First-principles data

DFT-HSE06 predicts that KO₅RuSr₂ [Immm, orthorhombic] (remark: not the ground state) has a calculated band-gap energy of 1.97 eV. DFT-r2SCAN predicts that the (110) face of Co₂ScTi [Fm-3m, cubic] (film 8.5 angstroms in thickness) (remark: doubtful) has a net spin moment of 0.12 μ_B/atom. DFT-r2SCAN gives a neutral Pd interstitial in Sr2PdGa3 [P-6m2] (24-atom cell) a density of states within about 0.4 eV of the Fermi energy of 0.523 states/eV per atom. rMS-RPBEl predicts that a neutral Si vacancy (site 3 of 3) in La2Pd3InSi4 [P-4m2] (30-atom cell, from the pure elements) (remark: doubtful: it includes the strain energy of another functional's geometry) has an E_form of 1.22 eV. DFT-PBEsol predicts that La4RuCuAu2 [Pmm2] has a formation energy from the elements of -0.47 eV atom⁻¹. TM gives PtGe2 [Fm-3m] a density of states within about 0.2 eV of the Fermi energy of 0.430 states/eV per atom and a mean Fermi velocity ⟨v_F⟩ of 7.305 10⁵ m/s. BEEF-vdW predicts that a neutral Sr-on-Ba antisite in Ba2SrAg2 [P4/mbm] (30-atom cell) has a density of states within about 0.4 eV of the Fermi energy of 0.789 states/eV per atom. DFT (LDA) gives Si_Al in cubic titanium trialuminide (1 of 48 replaced) (remark: doubtful: it includes the strain energy of another functional's geometry) a substitution energy of 0.25 eV. MACE-MPA-0 (machine-learned potential) predicts that the (100) face of InPtRhSc [I-4m2, tetragonal] (film 6.4 angstroms in thickness) has a γ_surf of 1.32 J/m^2. GAM predicts that v_In⁰ (site 2 of 6) in As₄In₆PSb [P3m1, trigonal] (36-atom supercell) (remark: doubtful: the moment doesn't fit the electron count, so bands are partly filled on this k-mesh) has a net magnetic moment of the simulation cell (spin only) of 1.668 μB and a max. atomic spin moment m_s of 0.231 μB. BLYP predicts that the (001) face of AlLa₃Mg [Cmcm, orthorhombic] (film 8.2 angstroms in thickness) (remark: doubtful: it includes the strain energy of another functional's geometry) has a γ_surf of 0.59 J/m^2. DFT-PBEsol gives PtRu₄ [P6₃/mmc, hexagonal] an elastic modulus C33 of 607.4 GPa, an elastic modulus C44 of 133.4 GPa and a VRH Poisson's ratio of 0.289. DFT-r2SCAN predicts that Cd_Zn (site 4 of 4) in MgO₃Zn₂ [Pm, monoclinic] (1 of 16 replaced) has a substitution energy of 1.11 eV. DFT-r2SCAN predicts that Ag_Sn⁰ (5-fold site) in Ag₄Ba₂BiSn₃ [P-4m2, tetragonal] (pure-element reservoirs, 30-atom supercell) has an E_form of 0.83 eV. DFT-PBEsol gives MnO₄Ti [P2/c, monoclinic] (remark: not the ground state; without LO-TO splitting) a highest Γ-point phonon frequency of 759 1/cm. rVV10 gives a 2D form of MoS₆WZr [Cm, monoclinic] (2-layer-thick film) a valence band maximum below the vacuum level of 6.12 eV.